Computed values

| crystal | symmetry | theory | bulk modulus [GPa] |
|---|---|---|---|
| Mg3AuAl3Ge2 | P-62m | DFT (r2SCAN) | 83 |